DFT results

Q: What does r2SCAN give for InGaAl2N4 [P-42m] (at 5 GPa)?
A: The softest optical mode frequency at q = 0 (negative if unstable) is 164.6 cm⁻¹, the orientation-averaged phonon thermal conductivity at 300 K is 103.4 W/(m K), the lattice thermal conductivity κ_⊥ (normal to c) at 300 K is 112.4 W/(m K), the κ_L,c(300 K) is 85.44 W/(m K) and the orientation-averaged phonon thermal conductivity at 300 K for isotopically pure material is 106.0 W/(m K).

Task: estimate the PBEsol result for cesium rubidium gold bromide (Cs3RbAuBr3) [Amm2] (remark: doubtful).
Answer: m_e* 0.63 m₀

Q: What does optB88-vdW give for intermetallic NbRu2Al [Fm-3m] (+1.5% uniaxial strain along [111])?
A: The softest optical mode frequency at q = 0 (negative if unstable) is 182.0 cm⁻¹.

Task: estimate the PBEsol+D3 result for aluminum tin oxide (Al4SnO8) [C2/m].
Answer: m_e* 0.41 m₀

Q: What does PET-OMat-S (machine-learned potential) give for AlGa4InNAs5 [Cm]?
A: The Hill-averaged shear modulus G_H is 38.75 GPa, the modulus of elasticity (Hill average) is 97.01 GPa, the ν (Hill average) is 0.252, the empirical-model Hv is 5.851 GPa, the speed of sound (longitudinal, polycrystalline) is 4.815 km s⁻¹ and the polycrystalline transverse sound velocity is 2.773 km s⁻¹.

Task: estimate the MACE-MPA-0 (machine-learned potential) result for La2CdSi [Pmmm] (remark: doubtful: it relaxed to a cell whose proportions differ from the given one's by over 8%).
Answer: Hill-averaged shear modulus G_H 17.86 GPa, modulus of elasticity (Hill average) 48.11 GPa, stiffness matrix element C11 74.64 GPa, stiffness matrix element C12 59.15 GPa, stiffness matrix element C13 38.34 GPa and stiffness matrix element C33 62.21 GPa

Task: estimate the PBEsol result for Pb2Hg4STe5 [P3m1] (remark: without LO-TO splitting).
Answer: highest optical phonon frequency at Γ 171 cm⁻¹

Task: estimate the DSH result for magnesium sulfide (MgS) [P42/mnm].
Answer: calculated electronic band gap 5.6 eV

Q: What does HSE06 give for Ge5Si2C [P3m1] (remark: without LO-TO splitting)?
A: The highest optical phonon frequency at Γ is 755 cm⁻¹.

Task: estimate the r2SCAN result for ordered AlP0.125As0.375Sb0.5 [R3m].
Answer: hole effective mass (harmonic mean over directions) 0.306 m₀

Q: What does PBEsol give for BeCdGeS3O [P1] (+2% biaxial strain in the (010) plane) (remark: without LO-TO splitting)?
A: The highest optical phonon frequency at Γ is 772 cm⁻¹.

Q: What does HSE06 give for TaLaAsO [P4/nmm] (on the lattice of LaTaPO)?
A: The D(E) averaged from about 0.2 eV below to about 0.2 eV above E_F is 0.337 states/eV per atom.